First-principles data

monoclinic Mn$_3$CoB$_4$ (Pm, monoclinic) was studied in PBEsol, where its mean distance from Co to its 7 nearest neighbours equals 2.120 Å and its mean distance from Mn to its 7 nearest neighbours equals 2.143 Å.